Simulation summary

Measurements on TlF (Pbcm) find a formation enthalpy of -325 kJ/mol (298 K).
Q: What does r2SCAN+rVV10 give for thallium(I) fluoride in P4/nmm, No. 129?
A: The heat of formation is -1.9 eV atom⁻¹.

Task: estimate the HSE06 result for Na2Li2NpO4 in C2/m, No. 12.
Answer: theoretical smallest direct band-gap energy E_g,dir 3.11 eV

Q: What does r²SCAN give for Ca3Hf2TaN6 in C2/m, No. 12?
A: The avg. Bader vol. (Ca) is 11.4 Å³, the avg. Bader vol. (Hf) is 10.7 Å³, the avg. Bader vol. (Ta) is 10.7 Å³ and the avg. Bader vol. (N) is 14.2 Å³.

Task: estimate the r²SCAN result for ZrMoFe4 in F-43m.
Answer: L* (CIELAB colour) 82, CIELAB a* -1, yellowness (b*) 2 and CIE 1976 a,b chroma 2